Computed values

At the r2SCAN+rVV10 level, an unsupported 5-cation-layer ZrO₂ (101) slab cleaved from the tetragonal P42/nmc phase (indexed on a 3.6 × 3.6 × 5.2 Å cell, with 1 × (O replaced by 2 F) on each face per 45 Å² cell) (remark: not checked against measurements) shows a mean cation–O bond length for 4-coordinate O at the surface of 2.22 angstrom and an average Bader charge of surface O_4c of -1.34 e.